DFT results

AM05 gives a silicon-on-aluminum substitution (site 1 of 5) in Al<sub>5</sub>Co<sub>2</sub>Cu<sub>2</sub>Ni (space group P4mm, tetragonal) (20% Si) a density of states within about 0.4 eV of the Fermi energy of 0.423 states/eV per atom and an electron spin polarization in an energy window around E<sub>F</sub> of 1.52 %.
PW91 gives Cs2PdHgI5Cl (space group Fmm2) a conduction-band effective mass of 0.42 m₀.
AM05 gives a (010)-oriented O<sub>4</sub>TiV surface (space group Cmmm, orthorhombic) (13.0 Å film) a net spin moment of 0.17 μ_B/atom.
HSE03 predicts that a (11-20) film of AlBN2 (about 7 Å thick ({110} on the underlying cubic axes), with Sc for the outermost Al) has a theoretical E<sub>g</sub> (direct) of 2.177 eV.
PBEsol predicts that Cl<sub>6</sub>Cs<sub>2</sub>ScTl (space group Fm-3m, cubic) has a mean atomic volume of 32.6 Å3/atom.
PBEsol predicts that a neutral germanium vacancy defect (next to 2 S and 1 Te) in a sheet of Ge<sub>4</sub>S<sub>2</sub>SeTe (32-atom cell) has a distance between the outermost atomic planes of 2.989 Å, an average nearest-neighbor outward relaxation at the defect site of 0.280 Å and a largest host-atom relaxation distance of 0.358 Å.
LDA gives a (010) slab of CoFe (about 12 Å thick ({110} on the underlying cubic axes), with Mo for the outermost Fe) a net spin moment of 1.35 μ_B/atom.
PBE gives the (001) surface of MoP4 (space group C2/c) (10.8 Å film) (remark: doubtful: it includes the strain energy of another functional's geometry) a surface formation energy of 1.01 J m⁻².
revPBE predicts that the (11-20) surface of Si2CGe (space group R3m) (10.0 Å film) has a theoretical band-gap energy of 0.00 eV.
PBEsol gives a (100)-oriented orthorhombic GeNi surface (7.9 Å film) a density of states within about 0.2 eV of the Fermi energy of 0.560 states/eV per atom.
PBE+D3 gives a (001)-oriented GeO<sub>4</sub>Si surface (space group P-42<sub>1</sub>m, tetragonal) (16.7 Å film) an ionization energy of 6.21 eV.
LDA gives a (001)-oriented Al<sub>4</sub>GeO<sub>8</sub> surface (space group C2/m, monoclinic) (22.8 Å film) a theoretical band-gap energy of 2.14 eV.